Simulation summary

At the r2SCAN+rVV10 level, Ba2AmS6 (space group P42/nmc) shows an effective valence band density of states (300 K) of 9.7e+19 cm⁻³, a ΔE to next VB (same spin) of 0.00 eV and an energy offset to the valence-band maximum of the other spin channel of 0.17 eV. At the r2SCAN+U level, the chromium hafnium titanium oxide CrHfTiO6 (space group P42nm) shows an effective valence band density of states (300 K) of 4.7e+19 cm⁻³, a ΔE to next VB (same spin) of 0.00 eV and an energy offset to the valence-band maximum of the other spin channel of 0.20 eV. At the r2SCAN+U+rVV10 level, K3TiBr6 (space group P21/c) shows an effective valence band density of states (300 K) of 7.8e+20 cm⁻³, a ΔE to next VB (same spin) of 0.00 eV and an energy offset to the valence-band maximum of the other spin channel of 1.08 eV. At the r2SCAN+U+rVV10 level, the rubidium vanadium chloride Rb6VCl8 (space group Fm-3m) shows an effective valence band density of states (300 K) of 1.9e+21 cm⁻³, a ΔE to next VB (same spin) of 0.00 eV and an energy offset to the valence-band maximum of the other spin channel of 2.40 eV.